Formula  Space group  Functional  Remark  Result
Cu7Ge3(11-2) surface  C2/m  DFT-r2SCAN  -  meta-GGA (r2SCAN) adsorption energy for *F -0.318 eV
Ti4VGa3(100) surface  I4/mmm  DFT-r2SCAN  on (100), with the saddle 0.87 eV below the gas  dissociative adsorption barrier of gas-phase H2O (r2SCAN) 0.00 eV
Mg2HgTe3  Cmc21  DFT-HSE06  -  computed band gap 2.19 eV
NiIrSi(111) surface  F-43m  the study of adsorption in HSE06 (starting from r²SCAN's structures)  -  ΔE_ads(CO) at the HSE06 level -1.775 eV
TiTaAl6(112) surface  P4/mmm  DFT-r2SCAN  -  vacuum work function 4.25 eV
Ba2Zr3ReF20  P1  DFT-r2SCAN  -  E_f -3.75 eV/atom
TaNiTe2  Pmna  r²SCAN+rVV10  -  volume 22.7 A^3/atom
Zn8PbGe3Si4P16  I-4  r²SCANh  -  volume 19.8 A^3/atom